{"formula": "C₃HF₆KO₄S₂", "sg": "C2/c", "xc": "r2SCAN+rVV10", "nearest neighbours (H–C) [Å]": 1.08, "nearest neighbours (C–F) [Å]": 1.33, "nearest neighbours (O–S) [Å]": 1.44, "nearest neighbours (K–O) [Å]": 2.64}
{"formula": "CdGeO₈P₂", "sg": "C2/m", "xc": "r2SCAN", "electrons per atom (filled shells, P 3p)": 1.1, "band centre from the valence band top (filled shells, P 3p) [eV]": -5.58, "electrons per atom (filled shells, O 2p)": 5.1, "band centre from the valence band top (filled shells, O 2p) [eV]": -3.30}
{"formula": "La₂STe₂", "sg": "Ibam", "xc": "r2SCAN+rVV10", "mean Bader basin volume (La) [Å³]": 23.1, "mean Bader basin volume (Te) [Å³]": 45.9, "mean Bader basin volume (S) [Å³]": 28.3}
{"formula": "Cl₇Cs₃Nb", "sg": "P4/mbm", "xc": "r2SCAN+rVV10", "field gradient Vzz (Nb) [×10²¹ V/m²]": 15.2, "field gradient's asymmetry (Nb)": 0.04, "quadrupole coupling size (Nb) [MHz]": 117, "highest NQR line (Nb) [MHz]": 19.6}
{"formula": "C₁₀H₁₄ClNO₃", "sg": "P2₁", "xc": "r2SCAN+rVV10", "mean electron mass [electron masses]": 20.00}
{"formula": "F₃Xe", "sg": "P2₁/c", "xc": "r2SCAN+rVV10", "hole mass (along b) [m_e]": 9.5, "hole mass (at 7° from the normal to the ab plane) [m_e]": 10, "hole mass (at 7° from a) [m_e]": 33}
{"formula": "AgF₈H₂Sb", "sg": "P1̄", "xc": "r2SCAN+rVV10", "field gradient Vzz (Ag) [×10²¹ V/m²]": 5.15, "field gradient's asymmetry (Ag)": 0.95, "field gradient Vzz (Sb) [×10²¹ V/m²]": -7.89, "field gradient's asymmetry (Sb)": 0.96, "quadrupole coupling size (Sb) [MHz]": 104, "highest NQR line (Sb) [MHz]": 27.6}
{"formula": "Cu3TiO4", "sg": "C2/m", "xc": "r2SCAN+U", "mean Bader basin volume (Cu) [Å³]": 13.6, "mean Bader basin volume (Ti) [Å³]": 6.8, "mean Bader basin volume (O) [Å³]": 11.9}
{"formula": "beta′-AgZn", "sg": "Pm3̄m", "xc": "r2SCAN", "electrons per atom (filled shells, Ag 4d)": 9.9, "band centre from the Fermi level (filled shells, Ag 4d) [eV]": -5.42, "electrons per atom (filled shells, Zn 3d)": 10, "band centre from the Fermi level (filled shells, Zn 3d) [eV]": -7.85}
{"formula": "CsFeO₆Os", "sg": "P312", "xc": "r2SCAN+U", "distance to the next valence band of its spin [eV]": 0.00}
{"formula": "Rb2MgU2S6", "sg": "C2/m", "xc": "r2SCAN+rVV10", "sizes of spin moments (with spin-orbit coupling, U) [μB]": 1.78, "net spin moment (with spin-orbit coupling) [μB per formula unit]": 3.77}
{"formula": "Ir₄Sc₄Y₅", "sg": "I4/m", "xc": "r2SCAN", "states at the Fermi level per eV per atom of its element (Y 4d)": 1.09, "states at the Fermi level per eV per atom of its element (Sc 3d)": 1.11, "states at the Fermi level per eV per atom of its element (Ir 5d)": 0.27}
{"formula": "AgHgKSe₂", "sg": "C2/m", "xc": "r2SCAN+rVV10 shifted to the HSE06 gap", "refractive index at long wavelengths": 2.61, "electronic permittivity": 6.81, "refractive index at 589 nm": 2.86, "birefringence at long wavelengths": 0.649, "birefringence at 589 nm": 0.725, "onset of direct absorption at 1 per μm [eV]": 0.95}
{"formula": "GaMg₄Rh₂Si", "sg": "P6̄m2", "xc": "r2SCAN", "interband ε2 (0.5 eV)": 15, "interband ε2 (0.75 eV)": 20, "interband ε2 (1 eV)": 15, "interband ε2 (1.25 eV)": 16, "interband ε2 (1.5 eV)": 14, "interband ε2 (2 eV)": 17}
{"formula": "C₈H₈N₁₈O₈", "sg": "P1̄", "xc": "r2SCAN+rVV10", "electrons per atom (filled shells, N 2p)": 3.2, "band centre from the valence band top (filled shells, N 2p) [eV]": -5.71}
{"formula": "Ag₂IrMg₆", "sg": "P3̄m1", "xc": "r2SCAN", "states at Fermi level with spin-orbit coupling [per eV per atom]": 0.37}